DFT (PBE) predicts that Mg₂TiSiO₆ in R3, no. 146 has a hole mass (harmonic mean over directions) of 1.690 m_e. SCAN predicts that BiS₂ (bismuth disulfide) in C2/m, no. 12 (-0.8% [100] uniaxial strain) has a hole mass (harmonic mean over directions) of 0.308 m_e. GLLB-SC predicts that WMo₃S₂Se₆ in Cm, no. 8 has a hole mass (harmonic mean over directions) of 0.994 m_e. r2SCAN meta-GGA gives BaPbZr2O6 in Pmm2 (remark: doubtful) a hole mass (harmonic mean over directions) of 1.758 m_e. DFT-LDA gives ordered Cd₀.₈₇₅Zn₀.₁₂₅S in P3m1, no. 156 (biaxially strained by -0.8% in the (112̄0) plane) a hole mass (harmonic mean over directions) of 0.302 m_e, an energy relative to the unstrained cell of 0.841 meV/atom and a mean in-plane stress, positive in tension of -0.706 GPa. DFT (PBE) gives HfSi5N8 in Pm a hole mass (harmonic mean over directions) of 1.189 m_e. DFT (PBEsol) gives MgSiTa2O8 in P2 (remark: doubtful) a hole mass (harmonic mean over directions) of 1.826 m_e. DFT (PBEsol) gives AgP2 in P21/c (-2% biaxial strain in the (001) plane) a hole mass (harmonic mean over directions) of 0.298 m_e, an energy relative to the unstrained cell of 5.788 meV/atom and a mean in-plane stress, positive in tension of -2.574 GPa.